Computed values

Formula, Space group, Functional, Result, experimental value
chromium(II) bromide, "P4_2/mnm, no. 136", r²SCAN+rVV10, density ρ 4.34 g/cm3; decomposition energy (negative if stable) 20 meV/atom; atomisation energy per atom 3.20 eV/atom, "CrBr2 (C2/m): cohesive energy 3.18 eV per atom (heats of formation); CrBr2 (monoclinic, C2/m): density 4.36 g/cm³"
lithium zinc uranium oxide Li2ZnUO4, "Cm, no. 8", r²SCAN+U, volume per atom 11.3 A^3/atom, -
LiTaNF3, P1, r²SCAN+D4, volume per atom 12.9 A^3/atom, -
intermetallic Ta2Nb3, "I4/mmm, no. 139", "r²SCAN, for the best-conducting or the mean polarisation", lowest plasmon energy ħω_p (highest-conductivity or averaged polarization) 13.64 eV, -
LiGaI4, Pc, r²SCAN+rVV10, computed electronic band gap 2.93 eV, -
Li3Al5, Cmmm, DFT (r2SCAN), formation energy per atom -0.10 eV/atom, -
Sc2GeB2, "P-6m2, no. 187", anisotropic Eliashberg theory in PBEsol, superconducting critical temperature T_c (anisotropic Migdal–Eliashberg) 6.8 K, -
Ti2GeN, "P6_3/mmc, no. 194", DFT (PBEsol), formation energy per atom -1.35 eV/atom, -